{"formula": "PtCaGeO6", "sg": "P-31c", "xc": "r2SCAN+SOC", "orbital contribution to the Pt magnetic moment with spins oriented along the c axis [Bohr magnetons]": 0.069, "orbital contribution to the O magnetic moment with spins oriented along the c axis [Bohr magnetons]": 0.011, "Pt orbital magnetic moment (spin quantization axis along [1 −1 0]) [Bohr magnetons]": 0.118, "O orbital magnetic moment (spin quantization axis along [1 −1 0]) [Bohr magnetons]": 0.013}
{"formula": "EuZrI6", "sg": "C2/c", "xc": "r2SCAN+rVV10", "Bader partial charge averaged over Eu sites [e]": 1.52, "Bader partial charge averaged over Zr sites [e]": 2.01, "Bader partial charge averaged over I sites [e]": -0.59}